Calculated properties

Calculations on a neutral La vacancy in La2Ir4ZnGe3 in P-4m2 (30-atom cell, from the pure elements) with r2SCAN+SOC (remark: doubtful: it includes the strain energy of another functional's geometry) yield a ΔE$_f$ of 4.7 eV.
With LDA, we obtain for neutral antisite vanadium on the Mn sublattice in TiV$_2$Mn in Immm (36-atom cell) a density of states within about 0.4 eV of the Fermi energy of 1.101 states/eV per atom.
Calculations on Li replacing Ti in dititanium carbide (Ti$_2$C) in I4$_1$/amd (1 in 16) with r2SCAN (remark: doubtful: it includes the strain energy of another functional's geometry) yield a ΔE$_{sub}$ of 2.6 eV.
Calculations on a neutral Cr vacancy in CrAsSe in Pca2$_1$ (24-atom cell) with r2SCAN yield a mean radial displacement of the defect's first coordination shell (positive outward) of 0.159 Å and a greatest distance moved by any host atom of 0.359 Å.
With r2SCAN, we obtain for Pb substituting for In (next to 1 In and 3 S) in In3GaSeS3 in Pm (1 in 12) a net spin magnetic moment per cell of 1 Bohr magnetons and a maximum spin magnetic moment on a single atom of 0.175 Bohr magnetons.
With r2SCAN+SOC, we obtain for La3Sb in Pm-3m a density of states within about 0.2 eV of the Fermi energy of 1.177 states/eV per atom and an average Fermi velocity of 4.087 10⁵ m/s.
Calculations on tetragonal AgRhAl4Cu4 in P4/m with PBEsol yield a formation enthalpy of -0.4 eV atom⁻¹.
Calculations on the HfNiGa(10-10) surface in P-62m (5.9 Å film) with r2SCAN+SOC yield a density of states within about 0.2 eV of the Fermi energy of 0.908 states/eV per atom.